First-principles data

Within DFT (r2SCAN), an O atom (bonded to 2 Ga and 1 Zn; 1.92 Å from the defect) at interstitial H (charge +1; as a hydroxyl; nearest metals Zn at 2.4 Å, Zn at 2.6 Å, In at 2.7 Å, Ga at 3.0 Å and In at 3.0 Å) in a-InGaZnO4 model prepared by cooling at 270 K/ps (remark: such values missed their lab check; a learned potential made the glass; includes a lasting rearrangement of the glass) is found to have a quadrupole coupling C_Q of ¹⁷O of 3.97 MHz and a field-gradient asymmetry η of 0.26. Within PBE0-D3(BJ)//ωB97X-D3(BJ), the gas-phase dissociative electron attachment e⁻ + RhCp(CO)(OH2) → RhCp(OH2)⁻ (as loosely held pieces) + CO (remark: not checked against measurements) is found to have a thermochemical threshold energy at 0 K of 1.72 eV. Within r2SCAN ΔSCF on r2SCAN+rVV10 geometries, a Se atom (in Cl2HHfSe; bonded to H and Hf; accepting an H bond from O) of the adsorbed product of the step O-HfCl3* + H2Se → O-HfCl2(SeH)* + HCl (earlier: HfCl4 binds at O-H and loses Cl as HCl) on SiO2(101) (α-cristobalite, single SiOH: 4.9 nm⁻²) (surface coverage 0.61 nm⁻²) (remark: its lab check passed, but had no case like this; its calibration, in a metal, may not carry over; the product may have lower forms) is found to have a core-level Se 3d5/2 binding energy (from the vacuum level of the adsorbate-free surface, calibrated to one measured line) of 60.37 eV. gaseous F3NO (name: trifluoramine oxide) was studied in ωB97M-V//ωB97X-D3(BJ), where its O 2p share of the orbital emptied by vertical ionization equals 67 %, its F 2p share of the orbital emptied by vertical ionization equals 30 % and its root-mean-square radius of the orbital emptied by vertical ionization equals 1.3 Å. Within ωB97M-V//ωB97X-D3(BJ), gaseous MnMe(CO)2⁻ (anion of: dicarbonyl(methyl)manganese) (remark: spin-contaminated) is found to have a ground-state spin multiplicity of 4. An F atom (bonded to Ge; one of 4 alike) of gaseous germanium tetrafluoride (GeF4) (one molecule in free space) was studied in RPBE ΔSCF on r2SCAN+rVV10 geometries, where its core-level F 1s binding energy (from the vacuum level, calibrated to one measured line) equals 693.65 eV and its core-level F 1s binding-energy shift (relative to F bonded to H in gaseous HF) equals -0.66 eV. Within ωB97M-V//PBE0-D3(BJ), the gas-phase reaction Al(OMe)3 → AlH(OMe)2 + HCHO (remark: not checked against measurements; the saddle lies below the separated products) is found to have an activation enthalpy at 298 K (one step) of 196.0 kJ/mol, a Gibbs energy of activation at 298 K and 1 bar (one step) of 194 kJ/mol, a Gibbs energy of activation at 500 K and 1 bar (one step) of 193 kJ/mol and a Gibbs energy of activation at 700 K and 1 bar (one step) of 191 kJ/mol. Within DD-r2SCAN, Br on O's site in bixbyite In2O3 [Ia-3] (in its lowest form at each charge) (remark: not checked against measurements) is found to have a relaxation volume (charge +2, Fermi level at the valence band top) of 17.4 Å³ and a relaxation volume (charge +2, Fermi level at the conduction band bottom) of 28.8 Å³. beryllium-doped Hf0.5Zr0.5O2 in the polar Pca2_1 phase, Be on 3.12% of cation sites with compensating V_O on 1.56% of O sites (σ = 0, single SQS configuration, Zr16Hf15BeO63) was studied in r2SCAN+rVV10 (remark: not checked against measurements), where its lattice constant a equals 5.244 Å, its lattice constant b equals 5.038 Å and its lattice constant c equals 5.080 Å. titanium disilicide [Fddd] (C54 structure, axes b < a < c, in compression along [010], other stresses relaxed) was studied in DFT (PBEsol) (remark: not checked against measurements; in r2SCAN an instability sets in before the peak), where its ideal compressive strength (first peak of the true stress) equals 54.4 GPa and its engineering compressive strain at the peak stress equals 14.6 %. The Ag impurity on the (110) surface of molybdenum [Im-3m] (stepped (5 4 -1) surface without reconstruction, 11.5 Å terraces, steps parallel to [1-11], one step-edge Mo replaced by Ag every 8.1 Å along the step) was studied in DFT (PBEsol), where its height above the unrelaxed step edge equals 0.10 Å, its offset from the unrelaxed step edge towards the lower terrace equals 0.01 Å and its shortest Ag-Mo distance equals 2.79 Å. polar orthorhombic ZrO2 (space group Pca2₁) ((101)-oriented film, ε = -1% (biaxial), monodomain, x1 along the long cell axis, x3 along P referenced to fluorite) was studied in DFT (LDA) (remark: not checked against measurements), where its piezoelectric constant d33,f of a clamped film (along its normal) equals -4.27 pm/V.